Computed values

transition-state theory on r2SCAN+rVV10 predicts that RuO4 adsorbed on a full inhibitor layer of hexafluoroacetylacetone (enol) (bound by Hhfac + NH2* → C5HO2F6* + NH3; 1.7 per nm²), less one molecule per cell, on amorphous Si₃N₄ with 4.3×10¹⁴ cm⁻² NH₂ and 4.3×10¹⁴ cm⁻² NH (1.16 nm² surface unit cell, gas-phase pressure of 10 Pa) (remark: not checked against measurements; one patch of a glass that a learned potential made; the slab has a lower form; with estimated vibrations) has a log10 of the equilibrium fractional coverage by the intact molecule, ignoring reactions (250 °C) of -4.7.
transition-state theory on r2SCAN+rVV10 predicts that MoOCl4 adsorbed on a full inhibitor layer of butanethiol (bound by BuSH → C4H9* + S* + ½ H2; 2.7 per nm²), less one molecule per cell, on pristine W(110) (1.48 nm² surface unit cell, gas-phase pressure of 10 Pa) (remark: not checked against measurements; with estimated vibrations) has a log10 of the equilibrium fractional coverage by the intact molecule, ignoring reactions (400 °C) of 0.0.
transition-state theory on rev-vdW-DF2//r2SCAN+rVV10 predicts that (cyclopentadienyl)tris(dimethylamido)hafnium adsorbed on a full inhibitor layer of benzenethiol (bound by PhSH → C6H5S* + ½ H2; 5.4 per nm²) on pristine Cu(111) (1.48 nm² surface unit cell, gas-phase pressure of 10 Pa) (remark: not checked against measurements; with estimated vibrations) has a log10 of the equilibrium fractional coverage by the intact molecule, ignoring reactions (250 °C) of -10.3.
transition-state theory on r2SCAN+rVV10 gives bis(ethylcyclopentadienyl)ruthenium adsorbed on a full inhibitor layer of HCOOH (bound by HCOOH + OH* → CHO2* + H2O; 4.1 per nm²) on OH-terminated amorphous SiO₂ (4.1 OH nm⁻²) (1.45 nm² surface unit cell, gas-phase pressure of 10 Pa) (remark: not checked against measurements; one patch of a glass that a learned potential made; the slab has a lower form; with estimated vibrations) a log10 of the equilibrium fractional coverage by the intact molecule, ignoring reactions (250 °C) of -6.8.
transition-state theory on r2SCAN+rVV10 gives tricarbonyl(trimethylenemethane)ruthenium adsorbed on a full inhibitor layer of 1,2,4-triazole (bound by triazole → C2H2N3* + ½ H2; 5.6 per nm²), less one molecule per cell, on clean (100) surface of TiN (1.78 nm² surface unit cell, gas-phase pressure of 10 Pa) (remark: not checked against measurements; with estimated vibrations) a log10 of the equilibrium fractional coverage by the intact molecule, ignoring reactions (250 °C) of -5.1.
transition-state theory on rev-vdW-DF2//r2SCAN+rVV10 predicts that tricarbonyl(1,3-cyclohexadiene)ruthenium adsorbed on a full inhibitor layer of (dimethylamino)trimethylsilane (bound by SiMe3(NMe2) → SiC5H14N* + ½ H2; 1.9 per nm²) on bare Ru(0001) (1.57 nm² cell, gas at 10 Pa) (remark: not checked against measurements; it binds more strongly between the inhibitors; with estimated vibrations) has a log10 of the equilibrium fractional coverage by the intact molecule, ignoring reactions (250 °C) of -11.5.
transition-state theory on rev-vdW-DF2//r2SCAN+rVV10 gives H2 adsorbed on a full inhibitor layer of trimethoxy(propyl)silane (bound by Si(nPr)(OMe)3 + H* → SiC5H13O2* + CH4O; 2.5 per nm²) on OH-terminated amorphous HfO₂ (6.7 OH nm⁻²) (1.19 nm² surface unit cell, gas-phase pressure of 10 Pa) (remark: r2SCAN+rVV10 missed its lab check on layers' densities and losses; one patch of a glass that a learned potential made; the reference surface relaxed to a lower form) a log10 of the equilibrium fractional coverage by the intact molecule, ignoring reactions (250 °C) of -6.8.
transition-state theory on r2SCAN+rVV10 gives tricarbonyl(cycloheptatriene)molybdenum adsorbed on OH-terminated amorphous TiO₂ (4.1 OH nm⁻²) (1.46 nm² surface unit cell, gas-phase pressure of 10 Pa) (remark: not checked against measurements; one patch of a glass that a learned potential made) a log10 of the equilibrium fractional coverage by the intact molecule, ignoring reactions (250 °C) of -4.7.
transition-state theory on ωB97M-V//r2SCAN+rVV10 predicts that MoO2Cl2 adsorbed on a full inhibitor layer of iodoethane (bound by EtI + H* → C2H5* + HI; 4.5 per nm²) on OH-terminated amorphous Al₂O₃ (7.2 OH nm⁻²) (1.11 nm² surface unit cell, gas-phase pressure of 10 Pa) (remark: not checked against measurements; one patch of a glass that a learned potential made; the slab has a lower form; with estimated vibrations) has a log10 of the equilibrium fractional coverage by the intact molecule, ignoring reactions (400 °C) of -6.0.
transition-state theory on optB88-vdW//r2SCAN+rVV10 gives tricarbonyl(trimethylenemethane)ruthenium adsorbed on a full inhibitor layer of acetic acid (bound by AcOH + OH* → C2H3O2* + H2O; 4.5 per nm²), less one molecule per cell, on hydroxylated m-ZrO₂(1̄11) with 4.5 bridging OH/nm² (1.33 nm² surface unit cell, gas-phase pressure of 10 Pa) (remark: not checked against measurements; with estimated vibrations) a log10 of the equilibrium fractional coverage by the intact molecule, ignoring reactions (250 °C) of -4.5.
transition-state theory on rev-vdW-DF2//r2SCAN+rVV10 gives tricarbonyl(trimethylenemethane)ruthenium adsorbed on a full inhibitor layer of trimethoxy(propyl)silane (bound by Si(nPr)(OMe)3 → SiC5H13O2* + CH3O*; 1.3 per nm²) on bare C54-TiSi2(001) (1.57 nm² cell, gas at 10 Pa) (remark: not checked against measurements; the slab has a lower form; with estimated vibrations) a log10 of the equilibrium fractional coverage by the intact molecule, ignoring reactions (250 °C) of -9.7.
transition-state theory on rev-vdW-DF2//r2SCAN+rVV10 gives acetylacetone (enol) adsorbed on 2×1-reconstructed Si(100) with both atoms of each dimer terminated by one H apiece (1.18 nm² surface unit cell, gas-phase pressure of 10 Pa) (remark: not checked against measurements) a log10 of the equilibrium fractional coverage by the intact molecule, ignoring reactions (250 °C) of -10.2.
transition-state theory on HSE06-D3(BJ)//r2SCAN+rVV10 predicts that (1,3-cyclohexadiene)(p-cymene)ruthenium adsorbed on native copper oxide modeled as Cu₂O(100) with 5.6 bridging OH nm⁻² (1.43 nm² surface unit cell, gas-phase pressure of 10 Pa) (remark: not checked against measurements; crowded by its periodic images) has a log10 of the equilibrium fractional coverage by the intact molecule, ignoring reactions (250 °C) of -1.3.
transition-state theory on optB88-vdW//r2SCAN+rVV10 gives (2,4-dimethylpentadienyl)(ethylcyclopentadienyl)ruthenium adsorbed on AlN(0001) with 75% of the surface Al atoms bearing NH₂ and 25% bearing NH₃ (1.00 nm² surface unit cell, gas-phase pressure of 10 Pa) (remark: not checked against measurements; crowded by its periodic images; the polar slab has an unscreened field) a log10 of the equilibrium fractional coverage by the intact molecule, ignoring reactions (250 °C) of -5.2.
transition-state theory on optB88-vdW//r2SCAN+rVV10 predicts that H2O adsorbed on a full inhibitor layer of bis(dimethylamino)dimethylsilane (bound by SiMe2(NMe2)2 + H* → SiC4H12N* + C2H7N; 3.1 per nm²) on OH-terminated amorphous Ta₂O₅ (4.7 OH nm⁻²) (1.27 nm² surface unit cell, gas-phase pressure of 10 Pa) (remark: r2SCAN+rVV10 missed its lab check on layers' densities and losses; one patch of a glass that a learned potential made; the slab has a lower form) has a log10 of the equilibrium fractional coverage by the intact molecule, ignoring reactions (250 °C) of -6.3.
transition-state theory on r2SCAN+rVV10 gives GaCl3 adsorbed on a full inhibitor layer of butanethiol (bound by BuSH → C4H9S* + ½ H2; 5.9 per nm²), less one molecule per cell, on pristine Mo(110) (1.54 nm² surface unit cell, gas-phase pressure of 10 Pa) (remark: not checked against measurements; with estimated vibrations) a log10 of the equilibrium fractional coverage by the intact molecule, ignoring reactions (250 °C) of -9.4.